Computed values

Task: estimate the B3PW91 result for Al2In3PAs4 (space group R3m, No. 160).
Answer: calculated band gap 1.55 eV